Task: estimate the HISS result for Na on the Al site in chalcopyrite AlAgS2 (1 out of 8).
Answer: theoretical largest Eg near the Fermi energy 2.455 eV, theoretical energy of the lowest unoccupied state relative to the highest occupied state 0.716 eV, total magnetization of the cell 2 μB and highest spin moment of any atom 0.249 μB
Measurements on undoped AlAgS2 (chalcopyrite, I-42d) find a band gap of 3.13 eV.